DFT results

H/Si(100)-(2×1) (1 ML, one H per dimer atom), Al atom (in C2H6Al; bonded to 2 C, and to Si of the surface) of the adsorbed product of the step Si-H* + AlMe3 → Si-AlMe2* + CH4, adsorbed at an areal density of 0.85/nm²
functional: r²SCAN on r²SCAN+rVV10 geometries
remark: the product may have lower forms
Bader charge of Al (ground state): 2.12 e
Bader charge of Al (with the core hole, counting its charge): 1.39 e
adsorbate's gain of Bader electrons with the core hole (which overstates the charge transfer): 1.19

H interstitial in amorphous In-Ga-O (In:Ga = 1:1), charge +1, hydroxyl O bonded to In at 2.11 and 2.12 Å, next O at 1.8 Å from H
functional: r²SCAN
remark: a learned potential made the glass; this method's wavenumbers just missed their lab check
harmonic O-H stretch wavenumber: 3560 cm-1
O-H bond length: 0.973 Å
Bader charge of H: 0.62 e

inward O diffusion at Pt(111), O areal density 2.1 nm⁻², initial state: most stable surface site, final state: most stable subsurface site no deeper than 2.15 Å
functional: r²SCAN+rVV10 + harmonic transition-state theory on rescaled rev-vdW-DF2 geometries and vibrations
log10 of the rate constant in s⁻¹ (200 °C): -24.8
log10 of the rate constant in s⁻¹ (300 °C): -18.2
log10 of the rate constant in s⁻¹ (400 °C): -13.6

cubic Ir (Fm-3m), freestanding 1.16-nm-thick (100)-oriented thin film, 6-atomic-layer slab, ordered H adsorption on the top side at a coverage of 6.7 × 10¹⁴ atoms/cm², conduction along [001] at 300 K
functional: PBEsol on rescaled r²SCAN geometries
remark: not checked against measurements
ballistic conductance per width: 21.7 G₀/nm
ballistic conductance per cross-sectional area: 1.46 ×10¹⁵ S/m²
ratio to the bulk's ballistic conductance per area: 0.709
ratio to the bulk's conductivity (at the same constant relaxation time): 0.494
ratio to the clean film's ballistic conductance (along the same crystal direction): 0.827

reaction 9/13 Al3Ta(s) + Al(CH3)3(g) → 10/13 Al4C3(s) + 9/13 TaC(s) + 9/2 H2(g)
functional: rev-vdW-DF2
remark: this method missed its lab check, putting depositions too far uphill
electronic reaction energy: -0.05 eV
reaction free energy with each gas at 1 bar (200 °C): -2.27 eV
reaction free energy with each gas at 1 bar (300 °C): -2.56 eV
reaction free energy with each gas at 1 bar (400 °C): -2.87 eV

MoO2Cl2 adsorbed on Mo(321) precovered with 7.2 CH3 per nm², 1.11 nm² cell
functional: rev-vdW-DF2
remark: this method missed its lab check on clean surfaces; the layer rearranges into a higher form than its reference, and a lower one may exist; the search may have missed a lower arrangement of the layer
adsorption energy (negative if bound): -3.77 eV

CoSi2(111) without adsorbates, its outer trilayer consisting of one Co plane between two Si planes, Co atom (in C2CoNO3; bonded to N and 2 C, and to Si and Co of the surface) of reacted Co(CO)3(NO) (split into C2CoNO3 (on Co and Si) and CO (on Co)), adsorbed at an areal density of 0.91/nm²
functional: RPBE ΔSCF on r²SCAN+rVV10 geometries
remark: its lab check passed, but had no case like this; other products may be lower; less sure for a transition metal in a compound
core-level Co 2p3/2 binding-energy shift (relative to the substrate's own line): 1.34 eV

polar orthorhombic (Pca21) HfO2 with Ba on 3.12% of the cation sites and compensating vacancies on 1.56% of the O sites, (001)-oriented film at -3% epitaxial strain, biaxial, one Hf31BaO63 special quasirandom structure, uniform switching in which polar layers become spacers and vice versa
functional: r²SCAN
remark: the same calculation in r2SCAN+rVV10 missed its lab check; real films switch at far lower fields
intrinsic coercive field from the path's steepest slope (forward): 18.6 MV/cm
intrinsic coercive field from the path's steepest slope (backward): 15.7 MV/cm